First-principles data

With GGA-PBEsol, we obtain for the (001) surface of Be2Co4Al2O11 in C2/c (no spin) a surface energy of 1.62 J/m^2. With r²SCAN+rVV10, we obtain for a (010)-oriented surface of SrTa2Se4 in Pbcm (remark: may be polar) a surface energy of 1.06 J/m^2. With r²SCAN, we obtain for a (10-10)-oriented surface of Mg2Hf3O8 in P63mc a surface energy of 0.91 J/m^2. Calculations on the (110) surface of Mg7MoInSn7Sb16 in P1 with r²SCAN+rVV10 yield a surface energy of 0.60 J/m^2. With r²SCAN, we obtain for a (112)-oriented surface of Ca3AsN in Pnma a surface energy of 0.94 J/m^2. Calculations on a (331)-oriented surface of Th2Pd6B in Fm-3m with r²SCAN yield a surface energy of 1.22 J/m^2. Calculations on a (100)-oriented surface of CaGeOSe2 in P212121 with r²SCAN+rVV10 yield a surface energy of 0.64 J/m^2. With r²SCAN, we obtain for the (331) surface of LaAuSn in F-43m (remark: may be polar) a surface energy of 1.15 J/m^2. Calculations on a (100)-oriented surface of Hf3ZrO in Cm with r²SCAN yield a surface energy of 1.86 J/m^2. With r²SCAN, we obtain for a (310)-oriented surface of Ti4NiCd4 in I4/mmm a surface energy of 1.40 J/m^2. Calculations on a (011)-oriented surface of Ba2VI6 in P21/c with r²SCAN+U+rVV10 yield a surface energy of 0.30 J/m^2. Calculations on a (101)-oriented surface of Hf3Ir2CuInSb2 in Imm2 with r²SCAN (remark: may be polar) yield a surface energy of 1.70 J/m^2. Calculations on the (101) surface of ZrNi2Zn3 in Imm2 (no spin) with r²SCAN yield a surface energy of 1.60 J/m^2. Calculations on a (221)-oriented surface of NbTcOsAl in F-43m with r²SCAN yield a surface energy of 3.03 J/m^2. Calculations on a (10-14)-oriented surface of Zr2W3Os in R-3m with r²SCAN yield a surface energy of 3.08 J/m^2. Calculations on a (0001)-oriented surface of Si3Te2O12 in R-3 with r²SCAN yield a surface energy of 1.17 J/m^2.